Calculations on one H2O molecule in densified amorphous SiO2 network (guest stationary in the most stable position of one cell, its centre 2.16 Å from the nearest atom of the empty glass, nearest guest–host pair H–O at 1.71 Å) with r²SCAN+rVV10 (remark: the glass is a bond-switching model) yield a net molecular charge (Bader) of -0.02 e, a max. bond length (molecule) of 0.988 Å, a largest atomic displacement u_max (glass atoms only) of 0.21 Å and a glass deformation energy E_def of 1.01 eV.